tetragonal PtAuCuIn (#119) by PBEsol -> enthalpy of formation -0.23 eV/atom
ordered ReO3-type FeZrF₆, point defect Va_Fe⁰, supercell size: 32 atoms by r2SCAN (remark: doubtful: the run may have ended in a false, metastable or unconverged electronic or spin state) -> DOS within ~0.4 eV of E_F 0.278 states/eV per atom, spin polarization near the Fermi level -100 %